First-principles data

amorphous Si3N4 with 4.3 NH2 and 4.3 NH per nm², carrying the product of N-H* + Ru(EtCp)2 → N-Ru(EtCp)* + EtCpH, H2 adsorbed, supercell area 1.16 nm², p_gas = 10 Pa | transition-state theory on optB88-vdW//r2SCAN+rVV10 (remark: not checked against measurements; one patch of a glass that a learned potential made; the precursor's own reaction is doubtful; the slab has a lower form) | log10 of the fractional coverage of physisorbed or chemisorbed intact molecules in equilibrium with the gas at 250 °C, not counting reactions: -7.4
bare Ru(0001), tetrakis(dimethylamido)hafnium adsorbed on a full inhibitor layer of benzotriazole (bound by benzotriazole → C6H5N3*; 1.9 per nm²), less one molecule per cell,, 1.57 nm² cell, gas at 10 Pa | transition-state theory on r2SCAN+rVV10 (remark: not checked against measurements; with estimated vibrations) | log10 of the fractional coverage of physisorbed or chemisorbed intact molecules in equilibrium with the gas at 250 °C, not counting reactions: 0.0
amorphous SiO2 film surface with an areal OH density of 4.1/nm², bis(ethylcyclopentadienyl)ruthenium adsorbed on a full inhibitor layer of trimethoxy(propyl)silane (bound by Si(nPr)(OMe)3 + H* → SiC5H13O2* + CH4O; 2.8 per nm²), supercell area 1.45 nm², p_gas = 10 Pa | transition-state theory on HSE06-D3(BJ)//r2SCAN+rVV10 (remark: not checked against measurements; one patch of a glass that a learned potential made; the slab has a lower form; with estimated vibrations) | log10 of the fractional coverage of physisorbed or chemisorbed intact molecules in equilibrium with the gas at 250 °C, not counting reactions: -8.9
clean (111) surface of copper, tetrakis(tert-butoxo)hafnium adsorbed on a full inhibitor layer of pyridine (bound by pyridine → C5H4N* + ½ H2; 4.7 per nm²), supercell area 1.48 nm², p_gas = 10 Pa | transition-state theory on optB88-vdW//r2SCAN+rVV10 (remark: not checked against measurements; with estimated vibrations) | log10 of the fractional coverage of physisorbed or chemisorbed intact molecules in equilibrium with the gas at 250 °C, not counting reactions: -6.6
amorphous Al2O3 film surface with an areal OH density of 7.2/nm², benzaldehyde adsorbed, supercell area 1.11 nm², p_gas = 10 Pa | transition-state theory on r2SCAN+rVV10 (remark: not checked against measurements; one patch of a glass that a learned potential made; the slab has a lower form) | log10 of the fractional coverage of physisorbed or chemisorbed intact molecules in equilibrium with the gas at 250 °C, not counting reactions: -3.0
clean (110) surface of tungsten, (cyclopentadienyl)tris(dimethylamido)hafnium adsorbed on a full inhibitor layer of iodoethane (bound by EtI → C2H4* + I* + ½ H2; 2.7 per nm²), supercell area 1.48 nm², p_gas = 10 Pa | transition-state theory on optB88-vdW//r2SCAN+rVV10 (remark: not checked against measurements; with estimated vibrations) | log10 of the fractional coverage of physisorbed or chemisorbed intact molecules in equilibrium with the gas at 250 °C, not counting reactions: -7.3
amorphous HfO2 with 6.7 OH per nm², trichloro(cyclopentadienyl)hafnium adsorbed on a full inhibitor layer of (dimethylamino)trimethylsilane (bound by SiMe3(NMe2) + H* → SiC3H9* + C2H7N; 2.5 per nm²), 1.19 nm² cell, gas at 10 Pa | transition-state theory on optB88-vdW//r2SCAN+rVV10 (remark: not checked against measurements; one patch of a glass that a learned potential made; with estimated vibrations) | log10 of the fractional coverage of physisorbed or chemisorbed intact molecules in equilibrium with the gas at 250 °C, not counting reactions: -5.8
clean (110) surface of molybdenum, bis(acetylacetonato)dioxomolybdenum adsorbed on a full inhibitor layer of butanethiol (bound by BuSH → C4H9S* + ½ H2; 5.9 per nm²), supercell area 1.54 nm², p_gas = 10 Pa | transition-state theory on optB88-vdW//r2SCAN+rVV10 (remark: not checked against measurements; with estimated vibrations) | log10 of the fractional coverage of physisorbed or chemisorbed intact molecules in equilibrium with the gas at 250 °C, not counting reactions: -6.5
clean (100) surface of TiN, tetrakis(dimethylamido)hafnium adsorbed on a full inhibitor layer of bis(dimethylamino)dimethylsilane (bound by SiMe2(NMe2)2 → SiC4H12N* + C2H6N*; 1.1 per nm²), supercell area 1.78 nm², p_gas = 10 Pa | transition-state theory on rev-vdW-DF2//r2SCAN+rVV10 (remark: not checked against measurements; with estimated vibrations) | log10 of the fractional coverage of physisorbed or chemisorbed intact molecules in equilibrium with the gas at 250 °C, not counting reactions: -9.5